Calculated properties

Q: What does PBE give for zincblende CdS?
A: The density is 4.596 g/cm³, the mean distance to the nearest neighbour is 2.569 Å, the lattice constant a is 5.932 Å and the mean distance from the S site to its 4 nearest neighbours is 2.569 Å.
Measurements on CdS (F-43m) find a density of 4.82 g/cm³ (cubic) and a = 5.818 Å (β (cubic)).